Simulation summary

monoclinic ordered NiGe0.5Si0.5 (P2_1/m), +2% biaxial strain parallel to (001); SevenNet-0 (machine-learned potential); mean atomic volume 13.0 A^3/atom